First-principles data

* Cd3BeS4 [I-42m, tetragonal]: HSE03 CBM effective mass 0.21 m0
* SnCdNaKS4 [I-4, tetragonal], shear strain of +2.25% between the [100] and [001] directions: LAK CBM effective mass 0.32 m0
* fergusonite NbLuO4 [C2/c, monoclinic], +2% [010] uniaxial strain: r²SCAN+SOC CBM effective mass 1.81 m0
* TiSnS2Se2 [P-3m1]: v2-sregTM (remark: doubtful: the gap is so narrow that the bands may be inverted) CBM effective mass 0.94 m0
* CaK2I4 [I4/mmm, tetragonal]: MS-B86bl CBM effective mass 0.51 m0
* AlFeNaH6 [P312, trigonal], biaxial ε∥ = -1.5%, (0001) plane: DFT (PBEsol) CBM effective mass 1.06 m0
* C6H8N10O10 [P-1, triclinic], (001) plane strained biaxially by +1%, remaining dimensions unchanged: r²SCAN+D3(BJ) CBM effective mass 4.41 m0
* CsMnBr3 [P63/mmc], +2% biaxial strain in the (0001) plane: BEEF-vdW (remark: not the ground state) CBM effective mass 2.02 m0
* CdTlSbBr6 [P312, trigonal]: r2SCAN meta-GGA CBM effective mass 1.06 m0
* AlHg2RbTe4 [I222, orthorhombic]: DFT-LDA CBM effective mass 0.18 m0
* Sn3CaSr2O9 [Pm, monoclinic]: r2SCAN meta-GGA CBM effective mass 0.38 m0
* rock-salt BaO [Fm-3m], +4.5% shear strain between [001] and [110]: DFT-LDA (remark: doubtful) CBM effective mass 0.46 m0 [experiment: unstrained BaO (phase not stated): electron mass = 0.59 m_e (600 K, Hall mobility)]
* AlGaIn2N4 [Imm2, orthorhombic], biaxial ε∥ = -1%, (001) plane: PBEsol+D3 CBM effective mass 0.14 m0
* Bi2Te2ICl [P3m1]: DFT-LDA CBM effective mass 0.22 m0
* Al8C2S7O [Cm, monoclinic]: MS-PBEl CBM effective mass 0.35 m0
* Pt2SnSe6 [C2/m, monoclinic], -1% [010] uniaxial strain: r²SCAN+D3(BJ) CBM effective mass 0.42 m0